orthorhombic SrLaAuSTe2 (Cmcm, No. 63)
functional: r2SCAN meta-GGA
hole mass (harmonic mean over directions): 0.405 m_e

tetragonal Al4PAs2Sb (I-4, No. 82)
functional: r2SCAN meta-GGA
hole mass (harmonic mean over directions): 0.281 m_e

Sn3As2S6 (P-3)
functional: r2SCAN meta-GGA
hole mass (harmonic mean over directions): 0.233 m_e

monoclinic Zr2O2TeS (Cm, No. 8)
functional: r2SCAN+D3(BJ)
remark: doubtful: the gap is so narrow that the bands may be inverted
hole mass (harmonic mean over directions): 0.377 m_e

rhombohedral Sc6IrO12 (R-3, No. 148)
functional: DFT (PBEsol)
hole mass (harmonic mean over directions): 2.456 m_e
shear modulus (Hill average): 72.47 GPa
Young's modulus (Hill average): 190.8 GPa
elastic constant C11: 255.0 GPa
elastic constant C12: 138.4 GPa
elastic constant C13: 117.8 GPa

monoclinic Ca2Li8As3P (Pm, No. 6)
functional: LMBJ
hole mass (harmonic mean over directions): 0.443 m_e

Zn2PCl (I-42d)
functional: HSE06 hybrid DFT
hole mass (harmonic mean over directions): 0.920 m_e

orthorhombic Zn2Cd2SSe2Te (Amm2, No. 38)
functional: PBEsol+D3(BJ)
hole mass (harmonic mean over directions): 0.153 m_e

tetragonal CdBe2HgTe4 (I-42m, No. 121)
functional: HSE06 hybrid DFT
hole mass (harmonic mean over directions): 0.242 m_e
energy of mixing from CdHg3Te4 and CdBe3Te4 in the I-42m structure: 33.03 meV/atom

tetragonal Cs4K4TeSe3 (I4mm, No. 107)
functional: r2SCAN meta-GGA
hole mass (harmonic mean over directions): 1.690 m_e
shear modulus (Hill average): 6.11 GPa
Young's modulus (Hill average): 16.12 GPa
energy of mixing from CsKSe and CsKTe in the P4/nmm structure: 6.873 meV/atom
Poisson's ratio (Hill average): 0.320
longitudinal speed of sound in a polycrystal: 2.583 km/s

monoclinic HgZn2S3 (P2_1, No. 4)
functional: r2SCAN meta-GGA
hole mass (harmonic mean over directions): 0.437 m_e

rhombohedral In2GaAlO6 (R-3, No. 148)
functional: MS0
hole mass (harmonic mean over directions): 1.473 m_e

monoclinic RuOsTe4 (P2/m, No. 10)
functional: DFT-LDA
hole mass (harmonic mean over directions): 0.424 m_e

monoclinic Ca2Ge3O8 (C2/m, No. 12)
functional: r2SCAN+D3(BJ)-ATM
remark: doubtful
hole mass (harmonic mean over directions): 2.462 m_e

monoclinic RbAg2AuSe2 (C2/m, No. 12)
functional: DFT (PBEsol)
hole mass (harmonic mean over directions): 0.456 m_e
shear modulus (Hill average): 8.27 GPa
Young's modulus (Hill average): 20.74 GPa
highest zone-centre vibration of the computed cell: 263.0 cm⁻¹
energy of mixing from RbAg3Se2 and RbAu3Se2 in the P-3m1 structure: -12.30 meV/atom
Poisson's ratio (Hill average): 0.254

monoclinic CdSbSe2I (C2/m, No. 12)
functional: r2SCAN meta-GGA
hole mass (harmonic mean over directions): 0.850 m_e

monoclinic TlAu3O6 (C2/m, No. 12)
functional: DFT-LDA
hole mass (harmonic mean over directions): 1.244 m_e

trigonal Nb3TeCl7 (P-3m1, No. 164)
functional: rVV10
hole mass (harmonic mean over directions): 2.280 m_e

Sn2TeSeO10 (C2)
functional: r2SCAN meta-GGA
remark: doubtful
hole mass (harmonic mean over directions): 2.826 m_e

monoclinic Hf7Ti5N16 (Pm, No. 6)
functional: DFT-LDA
hole mass (harmonic mean over directions): 0.754 m_e

RbCl2F (P4/mmm)
functional: WC
remark: doubtful
hole mass (harmonic mean over directions): 2.314 m_e

Bi4Sb2Se4S2Te3 (P-1)
functional: HSE06+D3
remark: doubtful
hole mass (harmonic mean over directions): 1.120 m_e

monoclinic MgAg2SiTeS3 (Cm, No. 8)
functional: DFT (PBEsol)
hole mass (harmonic mean over directions): 0.737 m_e
shear modulus (Hill average): 16.11 GPa
Young's modulus (Hill average): 44.11 GPa
highest zone-centre vibration of the computed cell: 488.8 cm⁻¹
energy of mixing from MgAg2SiTe4 and MgAg2SiS4 in the I-42m structure: 19.86 meV/atom
Poisson's ratio (Hill average): 0.369

Cd3ZnSe3Te (Cm)
functional: DFT-LDA
remark: doubtful: the gap is so narrow that the bands may be inverted
hole mass (harmonic mean over directions): 0.090 m_e

rhombohedral ThOHCl (R-3m, No. 166)
functional: TM
hole mass (harmonic mean over directions): 0.947 m_e

RbAgS3 (C2/c)
functional: r2SCAN meta-GGA
hole mass (harmonic mean over directions): 1.686 m_e

tetragonal Bi2O2ClBr (P4mm, No. 99)
functional: r2SCAN+D3(BJ)
hole mass (harmonic mean over directions): 1.320 m_e

tetragonal H4NI (P4/nmm, No. 129), sheet, N = 2 layers
functional: BEEF-vdW
hole mass (harmonic mean over directions): 6.061 m_e

tetragonal KRbCa2As2 (P4mm, No. 99)
functional: AM05
hole mass (harmonic mean over directions): 1.067 m_e

Be8S7O (Imm2)
functional: MVS
hole mass (harmonic mean over directions): 0.766 m_e
median energy of the optical transitions: 8.531 eV

BaSe2O5 (C2/c), sheet, 1 layer
functional: r2SCAN+D3(BJ)
remark: doubtful
hole mass (harmonic mean over directions): 5.888 m_e

orthorhombic NaIn2I3 (Immm, No. 71)
functional: TM
hole mass (harmonic mean over directions): 0.496 m_e